Formula; Space group; Case; Functional; Remark; Result
Fe1 Sc1 Si1(100) slab; I4/mmm; d_slab = 5.8 Å; HISS; doubtful; work function 4.12 eV
Ni2 Sn1 Y2(010) slab; Immm; d_slab = 8.3 Å; r2SCAN; -; density of states within about 0.2 eV of the Fermi level 0.814 states/eV per atom
Cd1 O2 Zn1; Cm; copper-for-cadmium substitution (site 2 of 2), 25% Cu-doped; PBEsol+U; -; "net spin moment of the cell 1 μB; largest spin moment on one atom 0.658 μB"
Au1 Cu5 Ga2; I4/mmm; nickel-for-copper substitution (next to 8 Cu and 4 Ga), sublattice concentration 1/20; r2SCAN; -; "lattice constant a 5.283 Å; lattice constant c 7.466 Å; mean distance from the doped site to its 12 nearest neighbours 2.611 Å; change in volume per atom -0.367 %"